According to DFT-PBEsol, a (11-20)-oriented SrCaZn2Si2 surface (space group P-3m1) (6.3 Å film) has a work function Φ of 3.9 eV.
According to hybrid DFT (HSE06), a (001)-oriented Hf4AuS8 surface (space group F-43m) (5.2 Å film) has a work function Φ of 3.8 eV.